## VO[BO2F(OH)] [P-1]
r2SCAN+U+rVV10 results
calculated least direct gap: 2.68 eV

## U2Ni9Al [Immm]
GGA-PBEsol results
energy of formation: -0.27 eV per atom